| formula | space group | case | functional | remark | result |
|---|---|---|---|---|---|
| SiC | F-43m | Ti on Si's site at the C core of the Lomer edge dislocation, Burgers vector 1/2⟨110⟩, line along ⟨110⟩, glide plane (001), core structure: 5/7 ring, one defect per 12.3 Å of line | r²SCAN | this method missed its lab check in Si; the crystal between the cell's cores is strongly sheared | defect–dislocation interaction energy at defect charge q = 0, with attraction counted as positive 1.31 eV |
| Si (elemental silicon) | Fd-3m, cubic | interstitial S at the perfect screw dislocation, Burgers vector 1/2⟨110⟩, line along ⟨110⟩, core structure: glide set, reconstructed with a double period, one defect per 15.4 Å of line | HSE06 on r2SCAN geometries | the same calculation in r2SCAN missed its lab check | defect–dislocation interaction energy at defect charge q = 0, with attraction counted as positive 2.91 eV |
| GaP (gallium monophosphide) | F-43m, cubic | Ni_i at the 30° Ga-core Shockley partial, Burgers vector 1/6⟨112⟩, line along ⟨110⟩, glide plane (111), core structure: glide set, with its core atoms paired along the line, one defect per 15.4 Å of line | r²SCAN | this method missed its lab check in Si | segregation energy to the dislocation with E$_{F}$ at VBM + 0.42 eV, sign chosen so that positive means attraction 0.76 eV; segregation energy to the dislocation with E$_{F}$ at VBM + 1.47 eV, sign chosen so that positive means attraction 0.61 eV |
| GaAs (gallium monoarsenide) | F-43m, cubic | As substituting for Ga at the As-core vacancy-type Frank partial dislocation, b = 1/3⟨111⟩, ξ = ⟨110⟩, SF plane (111), best core geometry from the search, supercell length 16.0 Å per defect along the line | r²SCAN | this method missed its lab check in Si; the clean core has a lower form, which was corrected for | dislocation binding energy with the Fermi level at the middle of the band gap, positive if attractive, defect charge +1 in the bulk and 0 at the dislocation core 1.41 eV; defect–dislocation interaction energy at defect charge q = +1, with attraction counted as positive 0.98 eV; defect–dislocation interaction energy at defect charge q = 0, with attraction counted as positive 1.54 eV |
| Mo (molybdenum) | Im-3m, cubic | Fe_Mo at a ⟨100⟩-type edge dislocation, b = ⟨100⟩, line direction ⟨011⟩, slip plane (011), defect spacing of 8.9 Å along the line | GGA-PBEsol | the same calculation in r2SCAN missed its lab check in other metals | segregation energy to the dislocation, sign chosen so that positive means attraction 1.71 eV |
| InP (indium monophosphide) | F-43m, cubic | substitutional Fe on the In site at the P-core 30° Shockley partial, Burgers vector 1/6⟨112⟩, line along ⟨110⟩, glide plane (111), core structure: glide set, with its core atoms paired along the line, one defect per 16.7 Å of line | HSE06 on r2SCAN geometries | the same calculation in r2SCAN missed its lab check in Si; includes the potential of a charged line, which depends on the cell | defect–dislocation interaction energy at defect charge q = -1, with attraction counted as positive 0.36 eV |
| GaN (gallium mononitride) | P6$_{3}$mc, hexagonal | selenium on the nitrogen sublattice at a threading edge dislocation with b = 1/3⟨11-20⟩, Burgers vector 1/3⟨11-20⟩, line along [0001], glide plane (1-100), core structure: 5/7 ring, one defect per 10.4 Å of line | HSE06 on r2SCAN geometries | the same calculation in r2SCAN missed its lab check in Si | defect–dislocation interaction energy at defect charge q = +1, with attraction counted as positive 2.28 eV |
| Ta (elemental tantalum) | Im-3m, cubic | Sc_Ta at a ⟨100⟩-type edge dislocation, b = ⟨100⟩, line direction ⟨011⟩, slip plane (011), defect spacing of 9.3 Å along the line | GGA-PBEsol | the same calculation in r2SCAN missed its lab check | segregation energy to the dislocation, sign chosen so that positive means attraction 1.43 eV |